Simulation summary

According to DFT-HSE06, PtCo2Ge4 (R-3m, no. 166) has a ΔHf of -0.12 eV atom⁻¹.
At the DFT-PBEsol level, IrCo3Al4 (P4/mmm, no. 123) (remark: without LO-TO splitting) shows a highest-frequency Γ mode without LO–TO splitting of 429 cm-1.